DFT results

| Formula | Space group | Case | Functional | Remark | Result |
|---|---|---|---|---|---|
| RhPt2 | I41/amd | - | r2SCAN | - | electronic density of states near the Fermi level (within about 0.4 eV) 1.558 states/eV per atom |
| trigonal molybdenum phosphide | P3m1, #156 | substitutional Na impurity at the Mo site (Na_{Mo}), 1/18 substitution | HSE06 | - | electronic density of states near the Fermi level (within about 0.4 eV) 0.290 states/eV per atom |
| triclinic RbCdGeAs2 (001) | P-1, #2 | 12.2-Å-thick slab | HISS | - | E_vac − E_CBM 2.76 eV |
| tetragonal Ag2CuAl | P4mm, #99 | - | PBEsol | without LO-TO splitting | ω_max(Γ) 267 cm⁻¹ |